First-principles data

When C₁₁H₂₄Cl₆Ga₂Te₂ (P1̄) is calculated with HSE06+D3, the cell volume per atom is 13.3 Å³/atom.
We ran OFR2 on MoNbTe₄ (Amm2) (+1.6% axial strain in the [100] direction) and found that its computed energy band gap is 0.00 eV.
When Mg₂BaSi₂O₇ (C2/c) is calculated with r²SCAN, the computed minimum direct energy gap is 5.528 eV.
When chromium disilicide (CrSi₂) (Fddd) (+1.12% [010]/[100] shear strain) is calculated with mBJ, the median optical transition energy is 2.474 eV.
When Ba2ZnO3 (P-3m1) is calculated with GGA-PBEsol, the frequency of the lowest Γ-point optical mode (negative values denote imaginary frequencies) is -83.88 cm⁻¹, the mean high-frequency relative permittivity is 5.150, the orientationally averaged refractive index in the long-wavelength limit is 2.269 and the ne − no is -0.081.
We ran PET-OMat-S+D3(BJ) (machine-learned potential) on VMgI₄ (P2/m) and found that its frequency of the lowest Γ-point optical mode (negative values denote imaginary frequencies) is 63.50 cm⁻¹.
We ran GGA-PBEsol on GaTa₂C MAX phase (P6₃/mmc) (-1% (0001) biaxial strain) and found that its cell volume per atom is 13.9 Å³/atom.
We ran GGA-PBEsol on SnCdCa (P6₃/mmc) and found that its cell volume per atom is 25.6 Å³/atom.